## trigonal Rb3Cu2MgCl9 [P-3m1]
r2SCAN results
electron eff. mass (ab plane): 0.96 m_e
c-axis electron effective mass: 1.4 m_e

## hexagonal Sm2Mn3Cu9P7 [P-6]
r2SCAN results
mean ε2 over 800–2500 nm (interband only, no Drude term): 18